Simulation summary

Formula; Symmetry; System; Method; Remark; Result
inverse Heusler Mn2CoGe; F-43m; Ni substituting for Ge, 1 in 8; r²SCAN; -; "total magnetization of the cell 68.03 Bohr magnetons; highest spin magnetic moment among all atomic sites 3.679 Bohr magnetons"
orthorhombic Se₄TaW; No. 51; sheet, 2 ML; MS-B86bl; -; workfunction 5.3 eV
Sc4CuTe; P21/m; P substituting for Te, 25% P; PBEsol; -; N(E) within ~0.4 eV of EF 1.105 states/eV per atom
tetragonal AsTa; No. 109; Hf(Ta), 1-in-18 replacement; r2SCAN+D3(BJ)-ATM; -; theoretical electronic gap between occupied and empty levels 0.000 eV
tetragonal Ag₅Pt₄; No. 139; -; EAM (force field); -; V/N 16 Å^3/atom
orthorhombic In₃N₆Sc₂Y; No. 47; P(N) (next to 2 In and 4 Sc), 1-in-12 replacement; TM; doubtful: it includes the strain energy of another functional's geometry; ΔE_sub 2.1 eV
tetragonal AgPd₅Zn₄; No. 123; neutral Zn(Pd) (13-fold site), relative to the pure elements, supercell of 40 atoms; PBEsol; -; E_f 0.4 eV
orthorhombic CdSTe₃Zn₃; No. 25; neutral S(Te) (next to 1 Cd and 3 Zn), relative to the pure elements, supercell of 32 atoms; MS-B86bl; doubtful: it includes the strain energy of another functional's geometry; E_f -0.4 eV